Computed values

PET-OMAD-S (machine-learned potential) run on Zr3N4 (zirconium(IV) nitride) (R-3m, #166) finished: E_f = -1.68 eV atom⁻¹
DFT-HSE06 run on InFeB2O6 (R-3, #148) (remark: not the ground state) finished: E_f = -2.13 eV atom⁻¹